DFT results

Within HSE06, rhombohedral Sr2PdPt (space group R3m) is found to have a lowest optical phonon at the zone centre (negative if imaginary) of 73.04 cm⁻¹.
rhombohedral In2GaAl2As5 (space group R3m) (at 1 GPa) was studied in PET-OMat-S (machine-learned potential), where its lowest optical phonon at the zone centre (negative if imaginary) equals 35.68 cm⁻¹.
tetragonal CeFeGe3 (space group I4mm) was studied in PBEsol, where its lowest optical phonon at the zone centre (negative if imaginary) equals 105.9 cm⁻¹.
Within r2SCAN, tetragonal Ca2RuZnO6 (space group I4/m) is found to have a lowest optical phonon at the zone centre (negative if imaginary) of -117.1 cm⁻¹.